Computed values

Within DFT-PBEsol, Mg4W3TeO16 (C2) is found to have a ΔE_mix vs. P2/c MgWO4 and P2/c MgTeO4 of -5.549 meV atom⁻¹.